Computed values

Within PBEsol+DMFT, Mg14MnGa in P-6m2, No. 187 is found to have a largest lasting magnetic moment of any d shell in the paramagnetic regime of 3.503 μB and a largest instantaneous d-shell magnetic moment of 3.599 μB.
Within HISS, a sheet of InSb3STe5 in Cm (1 layer) (remark: doubtful) is found to have an E_vac − E_VBM of 5.5 eV.
Sc substituting for Sn in ilmenite CdSnO3 in R-3 (1 in 8) was studied in PBEsol, where its substitution energy equals -2.4 eV.
A neutral missing boron atom in LiYB4H16 in P-42m, No. 111 (periodic cell with 44 atoms) was studied in GW (G0W0@r²SCAN), where its theoretical largest spacing between adjacent energy levels near the Fermi level equals 4.837 eV and its theoretical highest occupied to lowest unoccupied eigenvalue gap equals 2.992 eV.
Within LDA, the (110) surface of MnNi2Al3 in P4/mmm (4.0 Å film) is found to have a magnetization M of 0.6 μB/atom.
Within DD-r²SCANH, CuAlSeTe in I212121 is found to have a theoretical largest spacing between adjacent energy levels near the Fermi level of 1.991 eV and a theoretical highest occupied to lowest unoccupied eigenvalue gap of 1.991 eV.
The (100) surface of In3Al2N2P3 in Imm2 (5.6 Å film) was studied in HSE06, where its electron affinity χ equals 4.3 eV.
Within BEEF-vdW, a (11-20)-oriented MnPtAl surface in P6_3/mmc, No. 194 (film thickness 8.6 Å) (remark: doubtful: it includes the strain energy of another functional's geometry) is found to have a surface energy per unit area of 1.6 J m-2.
a (100)-oriented In4GaAs2Sb3 surface in I-4m2, No. 119 (film thickness 4.4 Å) was studied in r2SCAN, where its surface energy per unit area equals 0.4 J m-2.
A neutral manganese antisite on the cobalt site (next to 4 B, 7 Co and 4 Mn) in MnCo3B2 in Fmm2, No. 42 (periodic cell with 36 atoms) was studied in r2SCAN, where its DOS within ~0.4 eV of E_F equals 0.525 states/eV per atom, its spin polarisation near the Fermi level equals -18.21 %, its total spin moment per cell equals 41.38 μB and its maximum local spin moment equals 2.954 μB.
Within PBEsol+DMFT, a (11-20)-oriented Ir2RhCo3 surface in P3m1, No. 156 (film thickness 3.9 Å) is found to have a largest lasting magnetic moment of any d shell in the paramagnetic regime of 1.355 μB, a largest instantaneous d-shell magnetic moment of 1.816 μB and a ratio of the quasiparticle effective mass to the band mass of 2.792.
A cadmium substitutional on indium (next to 2 Hg and 4 Te) in In2HgTe2 in P-1, No. 2 (1 out of 12) was studied in PBEsol, where its substitution energy equals 0.1 eV.